Within PET-OMat-S (machine-learned potential), Ti2RuNi2Al5 [P4/mmm] is found to have an E<sub>form</sub> of -0.56 eV atom⁻¹.